Q: What does PBE give for a neutral In vacancy (site 2 of 3) in Pt2In3Ga (space group P-4m2) (24-atom cell, from the pure elements)?
A: The formation energy is 1.35 eV.